Computed values

According to r2SCAN, Ti-Si divacancy in Ti5Si3 (P63/mcm) (remark: this method missed its lab check on diffusion in compounds; uses lower magnetic states in which it wasn't relaxed) has a migration barrier perpendicular to the c axis of 2.02 eV, an activation energy for diffusion in the basal plane (formation + migration), stoichiometric crystal at 300 °C of 6.36 eV, a migration barrier along c of 1.16 eV and a c-axis diffusion activation energy Q, E_f + E_m, stoichiometric composition at 300 °C of 5.50 eV.

At the r2SCAN level, diffusion of the Ru self-interstitial along the Σ3 (111)[1-10] symmetric tilt grain boundary in CsCl-type RuAl (remark: not checked against measurements) shows a barrier height for diffusive migration along [1-10] of 2.02 eV, a barrier height for diffusive migration along [11-2] of 2.02 eV, a minimum migration barrier over directions, relative to the bulk value of 1.94 eV and a migration barrier in the easiest direction minus the bulk's, plus the segregation energy of -1.98 eV.

At the RPBE on r²SCAN geometries level, Ge diffusion by exchange with a vacancy in titanium nitride Ti2N (P42/mnm) (substitutional on the Ti site, paired with V_Ti) (remark: not checked against measurements; activation energies built on it missed their lab check) shows an energy barrier for migration parallel to [001] of 2.61 eV, an upper bound on the 3D migration barrier of 2.91 eV and an energy of the highest solute–vacancy exchange transition state above the lowest-energy solute–vacancy pair of 1.07 eV.

At the r2SCAN level, diffusion of the interstitial H in bulk rock-salt TiN (remark: not checked against measurements) shows a barrier to migration of 0.29 eV.

At the r2SCAN level, the titanium adatom on the silicon-terminated (111) face of C54-type TiSi2 (ideal cut, with a the shortest axis and c the longest) (remark: this method missed its lab check on pure metals' adatoms; a lower path may exist; uses lower magnetic states in which it wasn't relaxed; another, rearranged cut of this plane is lower; the path runs obliquely to this direction) shows an E_m∥, migration barrier in the [-110] direction of 1.67 eV, a diffusion activation energy Q = E_f + E_m along [-110], stoichiometric crystal at 300 °C of 2.83 eV, a barrier height for migration crosswise to [-110] of 1.67 eV and an E_f + E_m, diffusion ⊥ [-110], stoichiometric, 300 °C of 2.83 eV.

According to RPBE, Al_i diffusion along the Σ3 (111)[1-10] symmetric tilt boundary in IrAl (CsCl type) (remark: not checked against measurements; the defect's lowest form includes an antisite, and might come apart) has a barrier height for diffusive migration along [1-10] of 0.88 eV, a barrier height for diffusive migration along [11-2] of 0.88 eV, a minimum migration barrier over directions, relative to the bulk value of 0.38 eV and a migration barrier in the easiest direction minus the bulk's, plus the segregation energy of -7.08 eV.

According to r2SCAN, the Ru adatom on hcp Ru(10-11) (in a larger cell of 144 sites, ideal cut, lowest-energy termination) (remark: this method missed its lab check; uses lower magnetic states in which it wasn't relaxed) has an E_m∥, migration barrier in the [010] direction of 1.00 eV and a barrier height for migration crosswise to [010] of 1.02 eV.

At the r2SCAN level, Si migration by the interstitial mechanism in MoN (Pnma) (axes b < c < a) (remark: not checked against measurements; the perfect host can distort, which makes this less sure) shows an energy barrier for migration parallel to [010] of 1.85 eV, a migration energy in the (100) plane of 1.87 eV, an E_m (3D) of 2.92 eV and a highest saddle-point energy along the Si diffusion path relative to bulk Si of 8.25 eV.

At the RPBE level, the Zr adatom on Al-terminated D023 Al3Zr(001) (bulk-terminated, minimum-surface-energy termination) (remark: the same calculation in r2SCAN missed its lab check on pure metals' adatoms; its lowest form is Zr on Al's site plus Al adatom; this ideal face wouldn't be stable in equilibrium) shows a saddle-point energy for migration relative to the initial site of 1.88 eV, a Q (E_f + E_m) for the stoichiometric crystal at 300 °C of 2.72 eV and a saddle-point energy relative to the unreconstructed defect of 0.91 eV.

According to RPBE on r²SCAN geometries, W diffusion by exchange with a vacancy in titanium carbide TiC (Fm-3m) (substitutional on the Ti site, paired with V_Ti) (remark: not checked against measurements; a lower, disordered structure isn't counted; a lower path may be missing; activation energies built on it missed their lab check) has an E_m (3D) of 5.34 eV and an energy of the highest solute–vacancy exchange transition state above the lowest-energy solute–vacancy pair of 5.05 eV.

At the RPBE level, the vanadium adatom on the silicon-terminated (10-11) face of C40-phase VSi2 (outermost atoms shifted to the lowest-energy configuration found without enlarging the as-cut cell) (remark: the same calculation in r2SCAN missed its lab check on pure metals' adatoms; its lowest form is V on Si's site plus Si adatom; a lower path may exist; uses lower magnetic states in which it wasn't relaxed; this form of the face wouldn't be stable in equilibrium) shows an E_m∥, migration barrier in the [010] direction of 1.16 eV, a diffusion activation energy Q = E_f + E_m along [010], stoichiometric crystal at 300 °C of 2.21 eV, a migration barrier along [010] relative to the lowest metastable state on the path of 1.15 eV, a barrier height for migration crosswise to [010] of 1.29 eV, an E_f + E_m, diffusion ⊥ [010], stoichiometric, 300 °C of 2.34 eV and a migration energy perpendicular to [010] referenced to the lowest metastable state on the path of 1.29 eV.

At the PBEsol level, diffusion of the Ag_Nb-V_Nb complex in Nb (path: the lowest for long-range travel) shows an activation barrier for hopping of 0.66 eV.